DFT results

formula & symmetry & case & functional & remark & result \\
\hline
the gas-phase dissociative ionization e⁻ + HfCl2(NH2)2 → HfCl2(NH2) + NH2⁺ + 2 e⁻ & - & - & PBE0-D3(BJ)//ωB97X-D3(BJ) & not checked against measurements & E$_{th}$ (thermochemical, 0 K) 15.59 eV \\
reaction Ru(EtCp)2* + O* → Ru(cyclo[C(CH2CH2)CHCHCHCH])(EtCp)* + OH* on Ru(10-11) & - & - & r²SCAN+rVV10//rev-vdW-DF2 & this method puts whole depositions too far uphill & reaction energy with each species adsorbed separately -2.14 eV \\
one CH4 molecule on free-standing monolayer h-BN with a four-atom hole (one N and its three neighbours) whose 6 rim atoms are replaced by O & - & at the transition state for passing through & r²SCAN+rVV10 & - & pore widening, taken as the average in-plane shift of the nearest atoms away from the guest 0.08 Å; maximum atomic displacement in the sheet 0.73 Å; energy penalty for distortion of the host sheet 0.64 eV; net spin magnetisation 0.00 μB \\
pair of neutral Si and Te atoms in vacuum & - & lowest electronic state found, head-on collision, by centre-of-mass energy & scalar-relativistic PBE0 & not checked against measurements & classical turning point at 1000 eV 0.557 Å; classical turning point at 3000 eV 0.375 Å \\
the reaction SiH4* + Cl* → SiH3* + HCl* on Rh(111) precovered with 6.0 Cl per nm² & - & 1.01 nm² cell & rev-vdW-DF2 & this method missed its lab check on clean surfaces' barriers; a pose with a barely broken bond is lower; an adsorbed state may be short-lived; it may split as it lands & E$_a$ relative to separately adsorbed reactants 0.66 eV \\
AlN & P63mc & In on Al's site at the threading edge (a-type) dislocation, Burgers vector 1/3⟨11-20⟩, line along [0001], glide plane (1-100), core structure: 4 ring, one defect per 10.0 Å of line & HSE06 on r²SCAN geometries & not checked against measurements & equilibrium charge state q at the dislocation core for E$_F$ = E$_{VBM}$ + E$_g$/2 0.00 e; thermodynamically stable defect charge state in bulk, midgap Fermi level 0.00 e \\
amorphous InGaZnO4 of low density (5.24 g/cm³) & - & O atom (neighbours Ga at 1.80 Å (which has 4 O), Zn at 1.92 Å (4 O), Zn at 1.94 Å (2 O); 2.68 Å from the defect) at an O vacancy (charge 0; the missing O was bonded to 1 Ga and 2 Zn; nearest metals Zn at 1.4 Å, Zn at 1.6 Å, Ga at 1.6 Å, Zn at 3.5 Å and Ga at 3.6 Å) & LAK ΔSCF on r²SCAN geometries & not checked against measurements; a learned potential made the glass & O 1s core-level binding energy shift relative to the O average in the defect-free film -0.08 eV \\
N on O's site in amorphous In-Ga-Zn oxide (In:Ga:Zn = 4:2:3) & - & at an O site originally bonded to Ga at 1.85 Å, In at 2.09 Å, In at 2.14 Å & HSE06 (relaxed in HSE06) & a learned potential made the glass; not checked against measurements, and a related check on crystals missed; one site in one model; includes a lasting rearrangement of the glass & effective correlation energy U_eff 0.75 eV \\
3R-molybdenum disulfide & - & iron incorporated on the molybdenum sublattice & DD-RSH-CAM & - & d$_{min}$(Fe–S), q = -3 2.41 Å; displacement of Fe from the lattice site in charge state -3 0.01 Å \\
amorphous indium gallium zinc oxide with an atomic ratio of In:Ga:Zn = 5:1:6 & - & O atom (bonded to 2 In and 1 Zn; to 2 In and 2 Zn without the defect; 1.45 Å from the defect) at an O vacancy holding two H (charge +2; as one H on metal and a hydroxyl; the missing O was bonded to 1 In and 3 Zn; nearest metals Zn at 1.8 Å, In at 2.0 Å, Zn at 2.4 Å, Zn at 2.4 Å and In at 3.6 Å) & LAK on r²SCAN geometries & such values missed their lab check; a learned potential made the glass; includes a lasting rearrangement of the glass & ¹⁷O quadrupole coupling constant (C_Q) 2.41 MHz \\
diamond-cubic germanium & - & substitutional nitrogen atom, at the measured lattice, charge 0, spin 1/2, about C3v symmetry, nucleus: Ge with 4 Ge at 2.45 to 2.46 Å, 8.26 Å from the atom with the most spin, mean of 6 alike & HSE & probably depends on the cell's size; sensitive to the k-mesh; rough, as it's sensitive to the k-mesh; the isotropic part lacks core polarization & isotropic ⁷³Ge hyperfine constant -7.96 MHz; anisotropic ⁷³Ge hyperfine coupling constant b (A∥ = a + 2b) -0.19 MHz \\
NH$_2$ precursor or reactant on an unpassivated cubic TaN (100) surface, distorted & - & coverage 0.65 per nm², intact & RPBE & the thin slab distorts; the surface is metastable, as it has a lower form & shortest bond length between an N atom of the adsorbate and an Ta atom of the surface 2.29 Å \\
tetragonal (P42/nmc) phase of Hf$_{0.5}$Zr$_{0.5}$O$_2$ doped with Gd on 6.25% of cation sites, with 1.56% of the O sites vacant for charge compensation & - & stress-free, one quasi-random Hf15Zr15Gd2O63 cell & r²SCAN & not checked against measurements; the tetragonal cell is distorted, and is tetragonal only on average; the cell is held, and may deform if free & ε$_∞$ (mean) 4.84 \\
the reaction Sc(acac)* → Sc* + acac* on Al/Sc-terminated Al3Sc(111) & - & acac: acetylacetonate & rev-vdW-DF2 & an earlier saddle may be higher & Sc-C bond length in the transition state (breaking bond) 3.76 Å; magnitude of the TS imaginary frequency with the slab atoms held fixed 80 cm^-1; transition-state net Bader charge of the adsorbate -0.77 e; ZPE correction to the forward barrier -0.06 eV \\
Al(OH)2⁻ formation by electron attachment to gas-phase AlCl(OH)2 with loss of a neutral chlorine atom & - & - & B2GP-PLYP-D3(BJ)//ωB97X-D3(BJ) & not checked against measurements & E$_{th}$ (thermochemical, 0 K) 3.71 eV \\
the (-102) twin boundary in monoclinic ZrO2 & - & - & r²SCAN & not checked against measurements & work of decohesion to relaxed, pristine free surfaces 2.21 J m⁻²; work of cohesion of the perfect crystal across the grain-boundary planes 3.12 J m⁻² \\
rhodium aluminide (RhAl) & #221 & anti-site disordering, long-range order parameter 0.51, where 1 is ordered and 0 random, atoms at rest, averaged over directions & r²SCAN + Kubo-Greenwood on PBEsol geometries & not checked against measurements; the lattice partly rebuilt itself on relaxing; a cell changed shape, which a film might not allow; not fully relaxed & ρ$_0$ 169 uOhm cm \\
Ir atom dissolved interstitially in amorphous Ta$_{40}$W$_{35}$Si$_{25}$ & - & relaxed from the largest voids, mean over sites & r²SCAN & this method missed its lab check; a learned potential made the glass; other atoms move most in some hops; the glass settled further at some sites; single hops understate the barrier to diffusion & lowest single-hop migration barrier 1.27 eV; saddle-point solution energy of the lowest-barrier hop vs. bulk Ir 0.80 eV \\
Pb$_2$Au & #140 & r2SCAN structure & LAK + Boltzmann transport with a constant mean free path & the same calculation in r2SCAN missed its lab check & single-band carrier concentration at 295 K from the absolute value of the mean R$_H$ 4.66 ×10²² cm⁻³; μ$_H$/λ at 295 K (mean free path λ in nm) 0.897 cm²/Vs \\
gas-phase dissociative electron attachment e⁻ + GeMeF3 → GeMeF2 + F⁻ & - & - & r²SCAN-D4//ωB97X-D3(BJ) & not checked against measurements & E$_{th}$ (thermochemical, 0 K) 2.14 eV \\
gas-phase reaction MoO2(acac)2 → MoO(acac)2 + O & - & acac: acetylacetonate & a collision-limit estimate on PBE0-D3(BJ) with Lindemann falloff & not checked against measurements; a ground state's spin is unsure; the products need a change of spin & log10 of an upper bound on the rate constant in s⁻¹ at 300 °C, in 100 Pa of N$_2$ -29.1 \\
zinc-blende gallium phosphide & - & aluminum interstitial defect, with the pure elements as reservoirs & rev-vdW-DF2 with HSE06 band edges & a lower state may be missing; the guest may have taken a host atom's site; not checked against measurements & midgap formation energy 2.69 eV; most stable charge state with the Fermi level at midgap 1 e \\
gas-phase dissociative electron attachment e⁻ + MoCp2Br2 → MoCp2Br + Br⁻ & - & - & r²SCAN-D4//ωB97X-D3(BJ) & not checked against measurements & E$_{th}$ (thermochemical, 0 K) -0.90 eV \\
amorphous indium gallium zinc oxide with an atomic ratio of In:Ga:Zn = 3:1:2 & - & In atom (bonded to 6 O; 3.92 Å from the defect) at an O vacancy (charge 0; the missing O was bonded to 2 In, 1 Ga and 1 Zn; nearest metals In at 1.5 Å, In at 1.7 Å, Ga at 2.3 Å, Zn at 2.9 Å and Ga at 3.4 Å) & LAK on r²SCAN geometries & such values missed their lab check, which had only other elements; a learned potential made the glass; includes a lasting rearrangement of the glass & indium-115 quadrupolar coupling C_Q 244 MHz \\
Σ75 (7-51)[11-2] symmetric tilt grain boundary in CsCl-type IrAl & - & - & GGA-PBEsol & not checked against measurements & specific grain boundary energy 1.550 J m⁻² \\
adlayer of NbCp on Si-terminated NbSi2(10-12) & - & 1.53 nm² cell & r²SCAN+rVV10//rev-vdW-DF2 & not checked against measurements; the program warned about an electronic state & mean formation energy per adsorbate at 5.2 per nm², against Nb(s), CH$_4$(g) and H$_2$(g) 6.12 eV \\
wurtzite ZnO(0001) slab prefluorinated with 5.6 bridge-site F/nm² and then modified by substituting 2 F for each of 2.8 O/nm² & - & removal of one surface atom as ZnF2(g), 1.08 nm² cell & HSE06//r²SCAN+rVV10 & not checked against measurements; a rebuilt layer, which a real surface needn't reach; an upper bound; the polar slab has an unscreened field & ΔE$_{rem}$ (minimum over sites found, any ligands supplied by the surface) 3.15 eV \\
V_Hf on the Al/Hf-terminated (001) surface of CrB-type HfAl & - & ideal cut & r²SCAN & this method missed its lab check on pure metals' adatoms; its lowest form is Al vacancy plus Al on Hf's site; uses lower magnetic states in which it wasn't relaxed; this ideal face wouldn't be stable in equilibrium & migration barrier parallel to [100] 1.72 eV; activation energy for diffusion along [100] (formation + migration), stoichiometric crystal at 300 °C 2.47 eV; transition-state energy relative to the unreconstructed defect for migration along [100] 1.33 eV \\
Pt2CuIn & P4/mmm & - & r²SCAN & not checked against measurements & In s contribution to the projected density of states at the Fermi level 8 %; In p-state weight in the summed PDOS at E$_F$ 19 % \\
*CH$_3$CHOH → *CH$_3$CHO + *H over Ir(111) & - & - & harmonic transition-state theory on r²SCAN+rVV10//rev-vdW-DF2 & the same calculation in rev-vdW-DF2 missed its lab check on barriers & lg(k$_{fwd}$/s⁻¹) at 200 °C 6.4; lg(k$_{fwd}$/s⁻¹) at 300 °C 7.5; lg(k$_{fwd}$/s⁻¹) at 400 °C 8.3; lg(k$_{rev}$/s⁻¹) at 300 °C, site-normalised, unit coverages 6.1 \\
cubic Laves phase LuAl$_2$ & - & - & r²SCAN & not checked against measurements & Lu s contribution to the projected density of states at the Fermi level 4 %; Lu p-state weight in the summed PDOS at E$_F$ 2 %; Lu d-state weight in the summed PDOS at E$_F$ 56 %; Al s contribution to the projected density of states at the Fermi level 3 %; Al p-state weight in the summed PDOS at E$_F$ 34 %; Al d-state weight in the summed PDOS at E$_F$ 1 % \\
H_O in a-GaZnO (Ga:Zn = 5:1) & - & - & HSE06 (relaxed in HSE06) & a learned potential made the glass; not checked against measurements; leaves out levels buried in the valence band & standard deviation across sites of the occupied Kohn–Sham defect state energy, in the -1 charge state 0.30 eV \\